* orthorhombic Ga3AsSb2 (space group Imm2, no. 44): DFT-r2SCAN longest distance from Ga to its first shell of neighbours 2.655 Å
* Ga4Al2P5As (space group Pmm2), -0.5% uniaxial strain along [010]: DFT-PBEsol longest distance from Ga to its first shell of neighbours 2.420 Å, mean transverse strain 0.120 %
* monoclinic ordered Ga0.5Al0.5Sb (space group Cm, no. 8), uniaxially strained by -1.6% along [001]: DFT (LDA) longest distance from Ga to its first shell of neighbours 2.630 Å, mean transverse strain 0.488 %
* monoclinic In2Ga4P5As (space group Cm, no. 8), uniaxially strained by -2.4% along [100]: DFT-PBEsol longest distance from Ga to its first shell of neighbours 2.414 Å, mean transverse strain 0.613 %
* In2GaAl3N6 (space group Cm), -1.2% biaxial strain in the (001) plane: DFT-PBE longest distance from Ga to its first shell of neighbours 2.038 Å, strain normal to the (001) plane 0.920 %
* beta-GaAlO3, biaxial ε∥ = -0.75%, (001) plane: DFT-PBEsol longest distance from Ga to its first shell of neighbours 2.059 Å
* orthorhombic ordered In0.5Ga0.5As0.5Sb0.5 (space group Pmm2, no. 25), at a pressure of 3 GPa: DFT-PBE longest distance from Ga to its first shell of neighbours 2.627 Å, change in volume -5.409 %
* monoclinic Ga2O3, biaxial ε∥ = +1%, (100) plane: DFT-PBEsol longest distance from Ga to its first shell of neighbours 2.097 Å, strain normal to the (100) plane -1.235 %